{"compound": "Ga-site vacancy close to the Al2O3/In0.5Ga0.5As(001) interface (As-terminated substrate)", "system": "8.3 Å into the In0.5Ga0.5As from interface 1, the upper As-terminated (001) face of In0.5Ga0.5As against Al2O3, site bonded to 4 As", "method": "TASK", "remark": "one site in one model; shallow levels aren't counted; the defect moves or rebonds away from this site", "energetically favoured charge state with EF at the top of the In0.5Ga0.5As valence band [e]": 1, "stable charge q at the In0.5Ga0.5As conduction-band edge Fermi level position [e]": -3}